r2SCAN run on BaNb4O11 (space group P6_322, hexagonal) finished: pressure dependence ∂νi/∂P of the highest-frequency vibration = 5.1 cm-1/GPa, Grueneisen coefficient of the highest-lying vibrational mode = 1.00, lowest Grüneisen parameter among modes from 50 cm-1 upward = -1.7, bulk modulus = 171 GPa
r²SCAN+rVV10 run on SnSb4Se7 (space group P-3m1, trigonal) finished: pressure dependence ∂νi/∂P of the highest-frequency vibration = 2.9 cm-1/GPa, Grueneisen coefficient of the highest-lying vibrational mode = 0.48, lowest Grüneisen parameter among modes from 50 cm-1 upward = 0.2, bulk modulus = 34 GPa